First-principles data

GGA-PBEsol run on CoPbO₆At (space group #149) finished: lowest optical phonon at the zone centre (negative if imaginary) = 74.64 cm⁻¹
MACE-MPA-0 (machine-learned potential) run on Ba₃MgGe₂ (space group #72) finished: lowest optical phonon at the zone centre (negative if imaginary) = 40.71 cm⁻¹
GGA-PBEsol run on Ba₂MgAl₂As₄ (space group #12) finished: lowest optical phonon at the zone centre (negative if imaginary) = 49.81 cm⁻¹
EAM (force field) run on CoNi₂Al₂ (space group #166) finished: lowest optical phonon at the zone centre (negative if imaginary) = 103.6 cm⁻¹
GGA-PBEsol run on SrAg₂GeSi (space group #107) finished: lowest optical phonon at the zone centre (negative if imaginary) = 75.58 cm⁻¹
PET-MAD-S 1.6 (machine-learned potential) run on TiNb2Mo3 (space group Amm2) finished: lowest optical phonon at the zone centre (negative if imaginary) = 121.0 cm⁻¹
PET-OMAD-S (machine-learned potential) run on Hf₃CuC (space group #63) finished: lowest optical phonon at the zone centre (negative if imaginary) = 69.15 cm⁻¹
EAM (force field) run on W₄Mo₃ (space group #12) finished: lowest optical phonon at the zone centre (negative if imaginary) = 98.32 cm⁻¹